DFT results

B2 AlRu [Pm-3m, #221], uniaxially strained by -2% along [111] by DFT (LDA) → DOS within ~0.2 eV of EF 0.740 states/eV per atom, ⟨vF⟩ 5.865 10⁵ m/s, energy relative to the unstrained structure 5.826 meV per atom, uniaxial tensile stress (negative in compression) -7.641 GPa
SrCaF4 [P4/nmm] by DFT (PBEsol) → average volume per atom 14.5 Å3/atom